formula  case  method  d_min(Si_molecule–Ru_surface) [angstrom]  z(Si, precursor) − z(top heavy atom, undisturbed layer) [angstrom]  net QTAIM (Bader) charge of the adsorbed species [e]
clean ruthenium (0001) surface  (diisopropylamino)silane adsorbed on a full inhibitor layer of aniline (bound by aniline → C6H6N* + ½ H2; 1.9 per nm²), 1.57 nm² cell  r²SCAN+rVV10  2.34  -0.4  0.14